## amorphous In-Ga-Zn oxide (In:Ga:Zn = 5:1:6), O atom (bonded to 2 In and 2 Zn; 3.86 Å from the defect) at interstitial H (charge +1; as a hydroxyl; nearest metals Zn at 2.4 Å, Ga at 2.5 Å, In at 2.7 Å, In at 2.7 Å and In at 3.0 Å)
r²SCAN results
remark: such values missed their lab check; a learned potential made the glass; includes a lasting rearrangement of the glass
nuclear quadrupole coupling constant C_Q of ¹⁷O: 2.35 MHz
quadrupolar asymmetry parameter ηQ: 0.26

## Cu diffusion along the coincidence interface of Ru(0001) with two sheets of graphene, 13:16 surface unit cell match, twist angle 13.9°, graphene strain -1% and -1%
RPBE+D4 results
remark: the same calculation in r2SCAN missed its lab check; an idealized interface; its electronic state is unsure; its dispersion energy is unsure
segregation energy from the energetically most favorable site in bulk ruthenium (negative if exothermic): -1.02 eV

## HfSiO4 (space group I41/amd, No. 141), aluminum incorporated on the silicon sublattice neighboring nitrogen incorporated on the oxygen sublattice, charge +3, spin 1/2, about C1 symmetry, nucleus: Si with 4 O at 1.62 to 1.64 Å, 3.02 Å from the atom with the most spin
PBEsol on HSE06 geometries results
remark: the isotropic part lacks core polarization
isotropic HFCC of ²⁹Si: -0.05 MHz
²⁹Si anisotropic hyperfine parameter b (with A∥ = a + 2b): -0.47 MHz

## MoC (space group P-6m2, No. 187), yttrium diffusing by the vacancy mechanism, occupying the Mo lattice site, associated with a missing Mo atom
r²SCAN results
remark: this method missed its lab check
activation energy of diffusion at a fixed vacancy concentration: 2.21 eV

## interstitial H in amorphous In-Hf oxide (In:Hf = 5:1)
HSE06 (relaxed in HSE06) results
remark: a learned potential made the glass; not checked against measurements; only 7 of 18 sites gave a value; in r2SCAN it would probably ionise first at some sites; a larger cell would probably lower r2SCAN's barrier at some sites
inter-site standard deviation of the lowest single-step barrier, metal-bound H to hydroxyl, charge -1: 0.27 eV

## ferroelectric orthorhombic HfO2, silicon incorporated on the hafnium sublattice neighboring titanium incorporated on the hafnium sublattice, charge -3, spin 3/2, about C1 symmetry, nucleus: O with 1 Si at 1.70 Å and 2 Hf at 2.09 to 2.23 Å, 3.18 Å from the atom with the most spin
DD-PBE0 on HSE06 geometries results
remark: a state with opposed spins is lower; the ground state is unsure; the electron may be partly the host's own
isotropic ¹⁷O hyperfine constant A_iso: -15.2 MHz
¹⁷O dipolar hyperfine coupling T (A∥ = a_iso + 2T): -2.13 MHz
net unpaired spin inside the atomic Voronoi polyhedron: 0.046 electrons

## hydrogen-terminated silicon (100)-(2×1) with singly capped dimer atoms, modified by adding 5.1 × 10¹⁴ cm⁻² of HF, recoil ejection of H from the surface, H recoil perpendicular to and away from the surface, outermost site, 1 H–Si surface bond, cell area 1.18 nm², 0 K
RPBE on r2SCAN geometries results
remark: the same calculation in r2SCAN missed its lab check on differences between elements' cohesive energies
vertical dissociation energy for removing a neutral hydrogen atom at fixed geometry: 3.71 eV

## bare (0001) surface of α-Al2O3, surface Al atom (bonded to 3 O, and to C of the adsorbate; 0.3 Å above the adsorbate-free surface's top heavy atom) beside intact adsorbed BMe3, adsorption density 0.73 nm⁻²
HSE06 ΔSCF on r2SCAN+rVV10 geometries results
remark: its lab check passed, but had no case like this; its calibration, in a metal, may not carry over
Al 2p3/2 core ionization energy (relative to the vacuum level of the surface with no adsorbate, calibrated using one experimental peak): 78.98 eV